## V2Ir3Zn (P4/mmm), (110) surface, 7.9 Å film
HSE06 results
work function: 5.00 eV

## BaSrYTaO6 (I-4)
HSE06 results
average volume per atom: 14.5 Å³ per atom

## Fe2CoPt7Ni4 (P4mm)
PBEsol results
E_form: -0.12 eV/atom

## L10 VIr (P4/mmm), Al substituting for V, 1 in 16
SG4 results
remark: doubtful: it includes the strain energy of another functional's geometry
ΔE_sub: -0.49 eV

## Ag2SiAs2 (I-42d)
MACE-MPA-0 (machine-learned potential) results
average volume per atom: 21.1 Å³ per atom

## Pb4SnSe4Te (Cm), neutral lead on the selenium site (PbSe) (site 2 of 4), 30-atom cell, from the pure elements
PET-OMat-S (machine-learned potential) results
defect formation enthalpy ΔH_f: 2.65 eV

## W2GeSi3 (P2_1/m)
r2SCAN results
electronic density of states near the Fermi level (within about 0.4 eV): 0.127 states/eV per atom

## A15 V3Ge (Pm-3n), molybdenum substituting for vanadium (Mo_V), 8.33% Mo
r2SCAN results
electronic density of states near the Fermi level (within about 0.4 eV): 1.098 states/eV per atom